First-principles data

* GaSb3SeTe5 (space group Pm): PET-OMat-S+D3(BJ) (machine-learned potential) bulk modulus 33 GPa
* zinc-blende HfC (space group F-43m): PBEsol bulk modulus 163 GPa; vs experiment: HfC (Fm-3m): bulk modulus = 241 GPa (298 K)